DFT results

Compound & Symmetry & System & Theory & Remark & Near-Fermi-level density of states (DOS, window half-width ≈ 0.4 eV) [states/eV per atom] \\
\hline
KIn2Ga2 & I4/mmm, tetragonal & - & DFT (PBEsol) & - & 0.299 \\
Co4NiSi10 & P-1, triclinic & point defect Ir_Co (site 2 of 2), 1 in 8 & r2SCAN+rVV10 & - & 0.270 \\
Hf4CN3 & I4/mmm & B substituting for N (site 2 of 2), 16.7% B & WC & - & 0.228 \\
Si5C2Ge3 & Cm, monoclinic & point defect As_Ge (site 2 of 3), 1 in 9 & GFN1-xTB (tight binding) & - & 0.121 \\
ZrWS2 & Pmm2, orthorhombic & - & GFN1-xTB (tight binding) & doubtful: it relaxed to a cell whose proportions differ from the given one's by over 8% & 0.919 \\
SrCu2O3 & Pmmn, orthorhombic & - & DFT (PBE) & - & 0.309 \\
TiGeSi & P2, monoclinic & point defect Sc_Ti (next to 5 Ge, 5 Si and 4 Ti), 25% Sc & DFT (LDA) & - & 0.453 \\
W3GeSi5 & Fmm2, orthorhombic & point defect O_i[0], 27-atom cell & r2SCAN+D3(BJ)-ATM & - & 0.166 \\